| Compound | Space group | Case | Method | Result |
|---|---|---|---|---|
| trigonal W2NbTa3C3 | No. 156 | ordered P3m1 structure with 0% unlike-atom pairs | HSE06 | density of states within about 0.4 eV of the Fermi level 0.285 states/eV per atom |
| MnIr4CuAl2 | P4/mmm | on the lattice of MnIr4CuGa2 | PBEsol | density of states within about 0.4 eV of the Fermi level 0.619 states/eV per atom; largest spin moment on one atom 3.025 μB |